Calculated properties

Task: estimate the transition-state theory on ωB97M-V//r²SCAN+rVV10 result for the reaction Hf(OiPr)4 → Hf(OiPr)3* + OiPr* (Hf(OiPr)4 = tetraisopropoxohafnium) on amorphous HfO2 with 6.7×10¹⁴ OH/cm² (2.39 nm² supercell, gas pressure 10 Pa) (remark: r2SCAN+rVV10 missed its lab check on sticking probabilities; one patch of a glass that a learned potential made; other bonds change too; the product can fall back, so it assumes a further step that takes 1 s; the saddle may be that of another motion; with estimated vibrations).
Answer: log10 of the net rate per site in s⁻¹ at 150 °C, ignoring competing reactions -8.3, log10 of the net rate per site in s⁻¹ at 250 °C, ignoring competing reactions -6.7, log10 of the net rate per site in s⁻¹ at 350 °C, ignoring competing reactions -5.7 and log10 of the net rate per site in s⁻¹ at 450 °C, ignoring competing reactions -5.0

Q: What does optB88-vdW//r²SCAN+rVV10 give for the reaction Ru(tmm)(CO)3 → Ru(tmm)(CO)2* + CO* (Ru(tmm)(CO)3 = tricarbonyl(trimethylenemethane)ruthenium) at a full inhibitor layer of p-toluidine (bound by toluidine → C7H8N* + ½ H2; 5.6 per nm²) on TiN (100), bare (A = 1.78 nm² per cell) (remark: not checked against measurements; a surface atom is drawn up, over an unknown barrier; from a constrained structure, not a true saddle; its electronic state is in doubt)?
A: The E_TS relative to the separated reactants is 6.13 eV, the activation barrier from the adsorbed state is 6.60 eV and the change in transition-state energy due to the inhibitor (inhibited − uninhibited, most favorable site on each) is 6.70 eV.

Task: estimate the transition-state theory on rev-vdW-DF2//r²SCAN+rVV10 result for the reaction Ru(tmm)(CO)3 → Ru(tmm)(CO)2* + CO* (Ru(tmm)(CO)3 = tricarbonyl(trimethylenemethane)ruthenium) at a full inhibitor layer of pyridine (bound by pyridine → C5H4N* + ½ H2; 4.2 per nm²), less one molecule per cell, on bare Pt(111) (1.67 nm² cell, gas at 10 Pa) (remark: not checked against measurements; from a constrained structure, not a true saddle; the inhibitors move aside, over an unknown barrier; the top may be a constrained point on the way into the layer; with estimated vibrations).
Answer: activation energy for reaction out of the adsorbed state from the Arrhenius equation at 250 °C 0.68 eV, log10[k(250 °C)/s⁻¹] for the adsorbed precursor state reacting 5.5, common logarithm of the rate coefficient for the reverse process (per second) at 250 °C 2.6 and log10 of the forward turnover frequency in s⁻¹ at 250 °C, neglecting the reverse reaction -4.5

Task: estimate the transition-state theory on optB88-vdW//r²SCAN+rVV10 result for dicobalt hexacarbonyl tert-butylacetylene adsorbed on a full inhibitor layer of (dimethylamino)trimethylsilane (bound by SiMe3(NMe2) + H* → SiC3H9* + C2H7N; 2.8 per nm²) on amorphous SiO2 with 4.1 OH per nm² (1.45 nm² cell) (remark: not checked against measurements; one patch of a glass that a learned potential made; the slab has a lower form; with estimated vibrations).
Answer: log10 of the molecular desorption rate constant in s⁻¹ at 150 °C 9.4, log10 of the molecular desorption rate constant in s⁻¹ at 250 °C 11.2 and log10 of the molecular desorption rate constant in s⁻¹ at 350 °C 12.5

Q: What does r²SCAN+rVV10 give for HfCl4 adsorbed on a full inhibitor layer of (dimethylamino)dimethyl(octyl)silane (bound by SiMe2(nOct)(NMe2) → SiC12H28N* + ½ H2; 1.9 per nm²), less one molecule per cell, on bare Ru(0001) surface (A = 1.57 nm² per cell) (remark: not checked against measurements; it binds more strongly between the inhibitors; the reference layer relaxed to a lower form)?
A: The molecular ΔE_ads (negative for binding) is -0.50 eV.

Q: What does transition-state theory on optB88-vdW//r²SCAN+rVV10 give for AlCl3 adsorbed on a full inhibitor layer of butanethiol (bound by BuSH → C4H9S* + ½ H2; 6.1 per nm²) on bare W(110) (1.48 nm² cell, gas at 10 Pa) (remark: not checked against measurements; with estimated vibrations)?
A: The lg θ_eq for molecular adsorption at 250 °C, with no reactions considered is -8.2.

Q: What does r²SCAN+rVV10 give for diethylzinc adsorbed on a full inhibitor layer of butanethiol (bound by BuSH → C4H9S* + ½ H2; 5.9 per nm²) on bare Mo(110) surface (A = 1.54 nm² per cell)?
A: The shortest distance from the molecule's Zn to an inhibitor's H is 2.79 Å, the z(Zn, precursor) − z(top heavy atom, undisturbed layer) is 2.8 Å and the Bader net charge of the adsorbate is 0.00 e.

Q: What does optB88-vdW//r²SCAN+rVV10 give for the reaction C4H9S* + H2O → BuSH + OH* at a full inhibitor layer of butanethiol (bound by BuSH + OH* → C4H9S* + H2O; 4.1 per nm²) on amorphous MoO3 with an OH density of 4.1 nm⁻², as a model of native Mo oxide (A = 1.46 nm² per cell) (remark: r2SCAN+rVV10 missed its lab check on layers' densities and losses; one patch of a glass that a learned potential made)?
A: The ΔE_r for non-interacting reactants going to non-interacting products is 0.36 eV.

Task: estimate the transition-state theory on rev-vdW-DF2//r²SCAN+rVV10 result for the reaction CoCp(CO)2 → Co(C5H5)(CO)* + CO* (CoCp(CO)2 = dicarbonyl(cyclopentadienyl)cobalt) at a full inhibitor layer of acetic acid (bound by AcOH → C2H3O2* + ½ H2; 6.7 per nm²), less one molecule per cell, on bare Cu(111) surface (1.48 nm² supercell, gas pressure 10 Pa) (remark: not checked against measurements; the inhibitors move aside, over an unknown barrier; the product can fall back, so it assumes a further step that takes 1 s; with estimated vibrations).
Answer: log10 of the net rate per site in s⁻¹ at 150 °C, ignoring competing reactions -26.4, log10 of the net rate per site in s⁻¹ at 250 °C, ignoring competing reactions -23.9 and log10 of the net rate per site in s⁻¹ at 350 °C, ignoring competing reactions -22.1

Q: What does rev-vdW-DF2//r²SCAN+rVV10 give for the reaction Mo(PhEt)2 → Mo(PhEt)* + PhEt (Mo(PhEt)2 = bis(ethylbenzene)molybdenum) on adsorbate-free amorphous Al2O3 (A = 1.11 nm² per cell) (remark: r2SCAN+rVV10 missed its lab check on barriers; a lower path may exist; crowded by its periodic images; from a constrained structure, not a true saddle; includes a rearrangement of the surface; one patch of a glass that a learned potential made)?
A: The activation barrier from the adsorbed state is 1.31 eV.

Q: What does transition-state theory on r²SCAN+rVV10 give for tricarbonyl(cycloheptatriene)molybdenum adsorbed on hydroxylated (-111) surface of monoclinic ZrO2, with 4.5 bridging OH groups per nm² (A = 1.33 nm² per cell) (remark: not checked against measurements; a lower, reacted state exists; includes a rearrangement of the surface)?
A: The Arrhenius E_des for intact molecular desorption at 250 °C is 1.02 eV, the log10 of the frequency factor for molecular desorption in s⁻¹ at 250 °C is 18.6, the log10 of the molecular desorption rate constant in s⁻¹ at 150 °C is 6.4, the log10 of the molecular desorption rate constant in s⁻¹ at 250 °C is 8.7, the log10 of the molecular desorption rate constant in s⁻¹ at 350 °C is 10.3 and the log10 of the molecular desorption rate constant in s⁻¹ at 450 °C is 11.4.

Q: What does transition-state theory on HSE06-D3(BJ)//r²SCAN+rVV10 give for the reaction Ru(chd)(CO)2* + H2 → Ru(chd)(CO)2(H2) (which leaves the surface) on amorphous Ta2O5 (4.7 OH·nm⁻²) following chemisorption of Ru(chd)(CO)3 as Ru(chd)(CO)2* + CO (1.27 nm² supercell, gas pressure 10 Pa) (remark: not checked against measurements; one patch of a glass that a learned potential made; the precursor's own reaction is doubtful; the slab has a lower form)?
A: The activation energy from the local Arrhenius slope for gaseous product desorption at 250 °C is 1.06 eV and the log10 of the desorption rate constant of the gaseous product in s⁻¹ at 250 °C is 7.6.